rhombohedral Ti3MoCu3 [R3m] (under 4.5 GPa pressure) was studied in r2SCAN, where its volume equals 14.3 A^3/atom. cubic ZnCu7 [Fm-3m] was studied in PBEsol, where its volume equals 11.7 A^3/atom. K2NiF4-type Ca2GeO4 [I4/mmm] (ε_[110] = +0.5%, uniaxial) was studied in LDA, where its calculated band gap equals 3.20 eV. Within r2SCAN, trigonal NbMoInC [P-3m1] is found to have a C33 of 294.2 GPa, a C44 of 106.5 GPa, a VRH Poisson's ratio of 0.268, a speed of sound (longitudinal, polycrystalline) of 5.874 km/s, a vt (polycrystal) of 3.307 km/s and a Debye temperature from elastic constants of 442.1 K. monoclinic ordered Sn0.5Si1.5GeC [Cm] (under 1.5 GPa pressure) was studied in WC, where its volume equals 16.0 A^3/atom. Within r2SCAN+rVV10, Nb2GaCl6 [C2/m] is found to have a ⟨d⟩ from the Nb site to its 6 NNs of 2.511 Å. triclinic C14H12N2O4 [P-1] was studied in rVV10 (remark: doubtful: two programs disagree under rVV10), where its reciprocal of the direction-averaged inverse hole effective mass equals 3.996 m_0. LiScBi2O6 [R3] was studied in HSE06, where its ΔHf equals -1.80 eV per atom. TiFe4Ir [F-43m] was studied in PBEsol (remark: without LO-TO splitting), where its ω_max(Γ) equals 418 1/cm. Within PBEsol, tetragonal Fe6AlSi [P4/mmm] is found to have a net magnetic moment μ of 1.64 μB per atom. In the lab, Fe3Al0.5Si0.5 (alloy, Fm-3m) shows a saturation moment per atom of 1.18 μB (spontaneous magnetisation at 300 K, vibrating sample magnetometer). Sr2TiPtO6 [Fm-3m] was studied in EV93, where its calculated band gap equals 1.17 eV. CsGeO6Cl [P312] was studied in r2SCAN0, where its calculated band gap equals 5.28 eV. cubic LuGaO3 [Pm-3m] was studied in PBEsol, where its average electron effective mass equals 0.47 m_0. Within EAM (force field), 4H-Ag [P63/mmc] (+3% shear strain between [1-100] and [11-20]) is found to have an E_strain of 1.290 meV per atom and a shearing stress of 0.808 GPa. Within PBEsol, cubic BePb3S4 [P-43m] is found to have a lowest q = 0 optical phonon frequency ν_opt (minus sign if imaginary) of 16.95 1/cm. Li3AsO4 [P-43n] was studied in SevenNet-0 (machine-learned potential), where its lowest q = 0 optical phonon frequency ν_opt (minus sign if imaginary) equals 110.5 1/cm.